Hf₂AlN MAX phase, (11-20) surface plane, 7.9 Å film; HSEsol (remark: doubtful: it includes the strain energy of another functional's geometry); specific surface energy 2.33 J/m2
K₂AgAuTe₂ in P-6m2, no. 187, (11-20) surface plane, 7.0 Å film; HSE06 (remark: doubtful: it includes the strain energy of another functional's geometry); specific surface energy 0.28 J/m2
MgYAl4 in P-3m1, (10-10) surface, 9.5 Å film; r²SCAN+rVV10+SOC (remark: doubtful: it includes the strain energy of another functional's geometry); specific surface energy 1.19 J/m2
RhIn₂ in Fm-3m, no. 225, (111) surface plane, 3.6 Å film; PBEsol; specific surface energy 0.96 J/m2
Zr₂TiO₆ in P4₂/mnm, no. 136, (101) surface plane, 8.5 Å film; PBEsol; specific surface energy 1.02 J/m2
RhPtPd4 in C2/m, (001) surface, 4.2 Å film; r²SCAN; specific surface energy 1.76 J/m2
barium cobaltate in Cmcm, no. 63, (100) surface plane, 8.5 Å film; CHGNet 0.3.0 (machine-learned potential); specific surface energy 0.39 J/m2
YRuRhSn in F-43m, no. 216, (110) surface plane, 9.2 Å film; PBEsol; specific surface energy 1.53 J/m2
MgYPdAg in F-43m, no. 216, (110) surface plane, 12.0 Å film; r²SCAN+D3(BJ); specific surface energy 1.28 J/m2
hafnium(IV) oxide in Pbcn, no. 60, (100) surface plane, 9.8 Å film; LDA (remark: doubtful: it includes the strain energy of another functional's geometry); specific surface energy 2.06 J/m2
NiAuSn₄ in P2₁/c, no. 14, (010) surface plane, 12.7 Å film; LDA (remark: doubtful: it includes the strain energy of another functional's geometry); specific surface energy 0.66 J/m2
UNi₂In in Fm-3m, no. 225, (110) surface plane, 4.5 Å film; PBEsol+SOC; specific surface energy 1.49 J/m2
Ni2CuAl4 in R3m, (11-20) surface, 4.1 Å film; r²SCAN+rVV10; specific surface energy 1.71 J/m2
CdSb₂ in P-3m1, no. 164, (0001) surface plane, 21.9 Å film; LDA (remark: doubtful: it includes the strain energy of another functional's geometry); specific surface energy 0.89 J/m2
ZrTiCoPd in P4mm, no. 99, (110) surface plane, 8.3 Å film; HSE06 (remark: doubtful: it includes the strain energy of another functional's geometry); specific surface energy 1.67 J/m2
YAgS₂ in C2/m, no. 12, (110) surface plane, 11.5 Å film; PBEsol; specific surface energy 0.68 J/m2
NiSeS in P2₁3, no. 198, (001) surface plane, 8.5 Å film; HSE06 (remark: doubtful: it includes the strain energy of another functional's geometry); specific surface energy -0.20 J/m2
CaHgBr2 in R-3m, (11-20) surface, 14.5 Å film; HSE12s+SOC (remark: doubtful: it includes the strain energy of another functional's geometry); specific surface energy 0.24 J/m2
Ba₂LaRh in P4/nmm, no. 129, (100) surface plane, 10.2 Å film; HSE06 (remark: doubtful: it includes the strain energy of another functional's geometry); specific surface energy 0.55 J/m2
MnFe₂Co₈Ni in Cmm2, no. 35, (010) surface plane, 10.5 Å film; HSE06 (remark: doubtful: it includes the strain energy of another functional's geometry); specific surface energy 1.45 J/m2
RuPt₂Ni₂Al₅ in P4mm, no. 99, (110) surface plane, 4.2 Å film; PBEsol; specific surface energy 1.78 J/m2
ordered K₀.₅Li₀.₅CuCl₂ in I222, no. 23, (001) surface plane, 16.0 Å film; r²SCAN; specific surface energy 0.13 J/m2
CaMg₄Ag₂ in P4₂/mnm, no. 136, (001) surface plane, 6.8 Å film; r²SCAN-L (remark: doubtful: it includes the strain energy of another functional's geometry); specific surface energy 0.81 J/m2
HgP₂ in Pna2₁, no. 33, (100) surface plane, 9.8 Å film; r²SCAN+D3(BJ)+SOC (remark: doubtful: it includes the strain energy of another functional's geometry); specific surface energy 0.54 J/m2
BaMo3Te3 in P63/m, (0001) surface, 11.4 Å film; PBEsol; specific surface energy 0.86 J/m2
ordered CdS₀.₈Se₀.₂ in I-4, no. 82, (100) surface plane, 9.3 Å film; LDA (remark: doubtful: it includes the strain energy of another functional's geometry); specific surface energy 0.86 J/m2
CoCuSnBi in P3m1, no. 156, (11-20) surface plane, 4.1 Å film; HSE06 (remark: doubtful: it includes the strain energy of another functional's geometry); specific surface energy 0.87 J/m2
PdCu₃ in I4/mmm, no. 139, (100) surface plane, 9.2 Å film; TM (remark: doubtful: it includes the strain energy of another functional's geometry); specific surface energy 2.06 J/m2
Ga5P4As in I-4m2, (100) surface, 7.8 Å film; PBEsol; specific surface energy 0.83 J/m2
ordered Ta₃W₀.₅Mo₀.₅ in I4/mmm, no. 139, (100) surface plane, 6.9 Å film; HSE06 (remark: doubtful: it includes the strain energy of another functional's geometry); specific surface energy 2.90 J/m2
Mg₄Pt₂PdAg in R-3m, no. 166, (11-20) surface plane, 11.2 Å film; vdW-DF2 (remark: doubtful: it includes the strain energy of another functional's geometry); specific surface energy 0.79 J/m2
Sc₂RhGa₃ in P6₃/mmc, no. 194, (10-10) surface plane, 9.1 Å film; r²SCAN+rVV10; specific surface energy 1.52 J/m2